Simulation summary

With HSE06, we obtain for Ir on Ga's site in α-Ga2O3 in R-3c a highest stable charge of 3 e and a lowest stable charge of 0.00 e.
With RPBE on r2SCAN geometries, we obtain for Rh impurity in hexagonal NbN in P-6m2, #187 (chemical-potential range limited by precipitation of the pure elements or by vacancies forming spontaneously, without other compounds as competing phases) (remark: the same calculation in r2SCAN missed its lab check; this route is in doubt) an equilibrium activation energy of diffusion by N vacancies, from its most stable site (Nb-rich) of 6.55 eV and an equilibrium activation energy of diffusion by N vacancies, from its most stable site (N-rich) of 12.28 eV.
Calculations on the Ta-decorated Σ9 (114)[1-10] symmetric tilt grain boundary in fcc Cu (sitting substitutionally on Cu positions, solute excess counted as 0.92 solute atoms per nm²) with LAK + Landauer transport (remark: the same calculation in r2SCAN missed its lab check on pure metals' clean boundaries; a lower structure may exist; may not be converged) yield a specific resistance added to the clean boundary's of 0.202 fΩ m², a specific resistance of 0.324 fΩ m², a mean electron reflection probability of 26.8 % and a Landauer conductance per area of 0.8267 ×10¹⁵ S/m².
Calculations on a Na-for-Al substitution (NaAl) in hexagonal Ti2AlN in P63/mmc, #194 with r2SCAN yield a magnetic moment of Na of 0 μB, a relaxation volume of 7.8 Å³, a shortest Na-Ti distance of 2.89 Å and a shortest Na-Al distance of 2.99 Å.
Calculations on Al(C2H5)Cl2 adsorbed on Al/Ru-terminated RuAl(110) with rev-vdW-DF2 yield a zero-point energy change on adsorption of -0.02 eV, a net Bader charge on the adsorbate of -0.11 e, a work function change on adsorption (one adsorbate per 1.01 nm²) of -0.10 eV and a highest harmonic wavenumber of the adsorbate of 3001 cm-1.
Calculations on a complex of a F-for-O substitution and a Si-for-In substitution (FO–SiIn) in cubic In2O3 (defect charge +2, C1 point symmetry) with HSE06 at r2SCAN's lattice yield a mean distance from Si to 4 O neighbours (for the defect's Si) of 1.686 Å and a mean distance from F to 3 In neighbours (for the defect's F) of 2.202 Å.
With HSE06 on r2SCAN geometries, we obtain for an In atom (bonded to 5 O; to 6 O without the defect; 2.95 Å from the defect) at interstitial H (charge -1; as a hydroxyl; nearest metals Zn at 2.5 Å, Zn at 2.6 Å, Ga at 2.7 Å, In at 2.9 Å and Zn at 3.0 Å) in amorphous multicomponent oxide with In, Ga and Zn cations in a mole ratio of 1:1:2 (remark: such values missed their lab check, which had only other elements; a learned potential made the glass; metals trap two of the electrons, and in HSE06 such forms are almost never as stable as charge +1; includes a lasting rearrangement of the glass) a quadrupole coupling C_Q of ¹¹⁵In of -253 MHz.
With r2SCAN+rVV10, we obtain for the reaction N-AlMeCl* + H → N-AlMe* + HCl (ligand's removal by a hydrogen atom; following N-H* + AlMe2Cl → N-AlMeCl* + CH4; the grafted Al is bonded to one N and one NH2 of the surface) on AlN(10-10) slab whose top Al atoms each carry one NH2 and whose top N atoms each carry one H (computational cell spanning 0.93 nm^2) (remark: not checked against measurements) an adsorption energy before reaction (negative if bound) of 0.02 eV, a reaction energy (from the separated reactants to the separated products) of 1.00 eV and a reaction energy (from the separated reactants to the adsorbed products, before desorption) of 1.28 eV.
Calculations on the band of the Si-O stretch of O bonded to Hf and Si (mixed with the symmetric N-C stretch of CH3 bonded to N; Hf-O stretch of O bonded to Hf and Si; one mode per cell) at the reacting site after the step O-H* + Hf(NMe2)4 → O-Hf(NMe2)3* + HNMe2 on Si0.5Ge0.5(100) with each dimer bearing OH at its Si end and H at its Ge end, on alternating sides from dimer to dimer along the row (slab model with a cell area of 1.2 nm²) with rev-vdW-DF2 (remark: not checked against measurements; one random arrangement of the alloy; the product may have lower forms) yield an infrared intensity (per cell, field normal to the surface) of 100 km/mol.
With r2SCAN, we obtain for a Si dangling bond (backed by three Si) with added Br near the interface of SiO2 on Si0.75Ge0.25(001) strained to Si (depth in Si0.75Ge0.25 = 0.8 Å, relative to interface 2) (remark: one site in one model; shallow levels aren't counted; a lower structure may be missing) a stable charge across the gap of Si0.75Ge0.25 of 0.00 e.
Calculations on the band of the rock of CH3 bonded to C (the lower in wavenumber of 2 such; 2 modes per cell) at the reacting site after the step O-H* + Hf(MeCp)2Me(OMe) → O-Hf(MeCp)2Me* + MeOH on SiO2(101) (α-cristobalite, 4.9 single silanols/nm²) (slab model with a cell area of 1.6 nm²) with r2SCAN+rVV10 (remark: not checked against measurements; the product may have lower forms) yield an infrared intensity (per cell, field normal to the surface) of 1.6 km/mol.
With HSE06, we obtain for a Zn-for-Si substitution (ZnSi) in beta-SiC (3C polytype, charge 0, spin 1, about C3v symmetry, nucleus: C with 3 Si at 1.84 Å and 1 Zn at 1.96 Å, 3.36 Å from the atom with the most spin) an isotropic ¹³C hyperfine coupling a of -3.56 MHz, an axial ¹³C hyperfine coupling b (A∥ = a + 2b) of -1.13 MHz, a net spin on the atom (in its Voronoi cell) of 0.029 electrons and a net p spin on the atom (in its PAW sphere) of 0.018 electrons.
Calculations on interstitial O next to a vacancy of Re in Al6Re in Cmcm with r2SCAN (remark: probably only metastable against splitting into two defects) yield a relaxation volume (224-site supercell) of 0.1 Å³, a distance from the defect atom to the nearest Al atom of 1.84 Å and a distance from the O defect atom to the center of the vacant site of 2.37 Å.
Calculations on a-La2O3/a-SiO2 interface with a nearby oxygen vacancy (a-SiO2 side, 3.3 Å from interface 2, site with 2 Si nearest neighbors, Fermi level at the valence band maximum of a-La2O3, O2 molecule reference) with r2SCAN (remark: one site in one model; a nearby site is lower; a lower state of another sort isn't counted; not checked against measurements) yield a formation energy (charge +2) of 4.36 eV.
With ωB97M-V//ωB97X-D3(BJ), we obtain for the ligand-exchange pathway from ScBr3 + SiCl4 to ScBr2Cl + SiBrCl3 in the gas phase a Eckart tunneling factor at the highest transition state (100 °C) of 1, a Eckart tunneling factor at the highest transition state (200 °C) of 1, a Eckart tunneling factor at the highest transition state (300 °C) of 1 and a Eckart tunneling factor at the highest transition state (400 °C) of 1.
Calculations on N on O's site with added H near the interface of amorphous SiO2 on β-Ga2O3(-201) (3.1 Å into β-Ga2O3 from interface 1) with TASK (remark: one site in one model; a metastable level in HSE06; the passivant doesn't stay bonded at the defect; the same calculation in HSE06 missed its lab check) yield a transition level above valence band of β-Ga2O3 (+2/+1) of 0.09 eV and a transition level above valence band of β-Ga2O3 (+1/0) of 0.19 eV.
Calculations on a complex of a C-for-N substitution and a vacancy on the N sublattice (CN–VN) in beta-Si3N4 (3-fold Si-coordinated N site (mean distance 1.73 Å) and 3-fold Si-coordinated N site (mean distance 1.74 Å), total magnetic moment 1 μB for q = -1 and 0 μB for q = -2, metastable configuration for q = -2) with r2SCAN + one-dimensional multiphonon theory with HSE06 coupling (remark: the pair isn't bound at some charges; depends on where the coupling is taken; such values missed their lab check badly, and real capture can be far faster) yield a direct multiphonon capture cross-section at 300 K (electron capture at charge -1) of 1.1e-18 cm².
Calculations on *CH3CH(CH3)OH → *CH3CH(CH2)OH + *H on CH2CHCH2*-precovered Ru(0001), 2.9 CH2CHCH2* nm⁻² (periodic surface cell of 1.02 square nanometres) with r2SCAN+rVV10//rev-vdW-DF2 (remark: the same calculation in rev-vdW-DF2 missed its lab check on clean surfaces' barriers) yield an activation barrier from the adsorbed reactant of 0.74 eV.
With HSE06, we obtain for a complex of a Hf-for-Al substitution and a Mg-for-Al substitution (HfAl–MgAl) in theta-Al2O3 in C2/m, #12 (+1 charge state, spin-1/2, at Al sites with 6 and 6 O neighbors at average distances of 1.93 and 1.93 Å respectively, near-C1 symmetry) (remark: HSE06, which gave the structure, may spread the hole too far) a net spin on all the Al atoms of -0.01 electrons, a net spin on all the Hf atoms of 0.00 electrons, a net spin on all the Mg atoms of 0.00 electrons and a net spin on all the O atoms of 1.02 electrons.
With ωB97M-V//ωB97X-D3(BJ), we obtain for the pre-reactive complex of the gas-phase protonolysis reaction Hf(N(CH3)2)4 + H2O2 -> Hf(N(CH3)2)3(OOH) + HN(CH3)2 (singlet state) (remark: not checked against measurements) an enthalpy at 298 K relative to the separated reactants of -51.7 kJ/mol.
With HSE06 ΔSCF on r2SCAN geometries, we obtain for an O atom (of a hydroxyl; neighbours Ga at 1.92 Å (which has 4 O), In at 2.24 Å (5 O), In at 2.27 Å (6 O); H at 1.041 Å; 1.04 Å from the defect) at interstitial H (charge -1; as a hydroxyl; nearest metals Ga at 2.3 Å, Zn at 2.5 Å, In at 2.6 Å, In at 2.8 Å and Zn at 2.8 Å) in amorphous In-Ga-Zn oxide (In:Ga:Zn = 3:1:2) (remark: a learned potential made the glass; it may ionize in a larger cell; metals trap two of the electrons, and in HSE06 such forms are almost never as stable as charge +1; without the cell's charged background, about 0.2 eV higher per unit of positive charge) a core-level O 1s binding-energy shift (relative to its element's mean in the defect-free film) of 1.03 eV.
Calculations on hydrolysis of the B-O bond in B(OH)2-OSi(OH)3 (a borosilicate glass cluster model) by water in aqueous solution (no additional explicit H2O molecules, 1 mol/L etchant, direct route without an adduct) with r2SCAN-D4/SMD//B3LYP-D4 (remark: this method missed its lab check; the change with temperature is unreliable) yield a log10 of the Eyring rate per bond in s⁻¹ (80 °C, in pure water) of -7.8 and a log10 of the Eyring rate per bond in s⁻¹ (160 °C, in pure water) of -4.9.
With harmonic transition-state theory on rev-vdW-DF2, we obtain for the step Ir(1,5-COD)(Cp)* + O* ⟶ Ir(cyclo[CCH2CH2CHCHCH2CH2CH])(Cp)* + OH* on the (100) surface of Ir (cod: 1,5-cyclooctadiene) (remark: this method missed its lab check on barriers; an adsorbate's ring lies on the surface, and has nearly left its metal; a lower path, on which other bonds change too, may exist; a much lower path may exist) a log10 of the backward rate constant in s⁻¹ (300 °C, per site at unit coverages) of -30.3.
With harmonic transition-state theory on rev-vdW-DF2, we obtain for the cleavage reaction N2H4(a) → 2 NH2(a) on the CH2CHCH2-covered Mo(321) facet (2.7 CH2CHCH2 per square nanometre) (periodic surface cell of 1.11 square nanometres) (remark: this method missed its lab check on clean surfaces' barriers) a log10 of the backward rate constant in s⁻¹ (300 °C, per site at unit coverages) of -16.7.
With HSE06, we obtain for a Gd-for-Al substitution (GdAl) in zinc blende AlP a distance from the Gd atom to its nearest neighbour, P (charge +2) of 2.73 Å, a displacement of the Gd atom from the lattice site (charge +2) of 0.94 Å, a distance from the Gd atom to its nearest neighbour, P (charge +1) of 2.66 Å, a displacement of the Gd atom from the lattice site (charge +1) of 0.61 Å, a distance from the Gd atom to its nearest neighbour, P (charge 0) of 2.62 Å and a displacement of the Gd atom from the lattice site (charge 0) of 0.18 Å.
Calculations on the ligand-exchange pathway from HfH3(CH3O) + AlH3 to HfH4 + AlH2(CH3O) in the gas phase with ωB97X-D3(BJ) yield an activation entropy at 298 K and 1 bar (from separated reactants, singlet path) of -151.2 J/(mol K) and a zero-point contribution to the activation enthalpy (from separated reactants, singlet path) of 13.6 kJ/mol.
With ωB97X-D3(BJ), we obtain for the insertion reaction Ga(CH3)3 + GeH2 → Ga(GeH2CH3)(CH3)2 in the gas phase a Hirshfeld charge on the Ga in the product of 0.43 e and a Hirshfeld charge on the Ge in the product of 0.13 e.
With ωB97X-D3(BJ), we obtain for the gas-phase oxidative-addition TS for CoH(PF3)3 + SiH2Cl2 → CoH(SiH2Cl)Cl(PF3)3 (singlet-state reaction) a Si-Cl distance (breaking bond) of 2.23 Å, a Si-Cl Mayer bond order (breaking bond) of 0.73, a Co-Si distance (forming bond) of 2.48 Å, a Co-Si Mayer bond order (forming bond) of 0.48, a Co-Cl distance (forming bond) of 2.26 Å and a Co-Cl Mayer bond order (forming bond) of 0.59.
Calculations on an O atom (bonded to 4 In; 2.72 Å from the defect) at an O vacancy (charge +2; the missing O was bonded to 4 In; nearest metals In at 2.1 Å, In at 2.4 Å, In at 2.4 Å, In at 2.7 Å and In at 3.6 Å) in amorphous In-Ga-Zn oxide (In:Ga:Zn = 10:1:1) with HSE06 on r2SCAN geometries (remark: such values missed their lab check; a learned potential made the glass; the sign means little, as η is near 1) yield a quadrupole coupling C_Q of ¹⁷O of 2.38 MHz.
Calculations on a single Ni adatom on Au(111) with transition-state theory on RPBE with r2SCAN+rVV10's prefactor (remark: the same calculation in r2SCAN+rVV10 missed its lab check on barriers; only a scale, as the barrier is under 3 kT) yield a rate per path of hopping in the easiest direction (250 °C) of 2.7e+11 s⁻¹ and a rate per path of hopping in the easiest direction (400 °C) of 4.7e+11 s⁻¹.
Calculations on an O atom (bonded to 1 In and 3 Zn at 1.94 to 2.14 Å) in amorphous multicomponent oxide with In, Ga and Zn cations in a mole ratio of 2:1:2 (quenched sample no. 7, free of defects) with r2SCAN (remark: such values missed their lab check; a learned potential made the glass) yield a quadrupole coupling C_Q of ¹⁷O of -3.21 MHz and a field-gradient asymmetry η of 0.39.
Calculations on an O atom (bonded to 1 In and 3 Zn; 3.23 Å from the defect) at interstitial H (charge -1; as H on metal; nearest metals Zn at 1.6 Å, In at 1.9 Å, Zn at 2.1 Å, Zn at 2.6 Å and Zn at 3.2 Å) in amorphous InZnO_x (In/Zn = 1/2) with LAK on r2SCAN geometries (remark: such values missed their lab check; a learned potential made the glass; usually not the lowest form at this charge; the sign means little, as η is near 1) yield a quadrupole coupling C_Q of ¹⁷O of -1.76 MHz.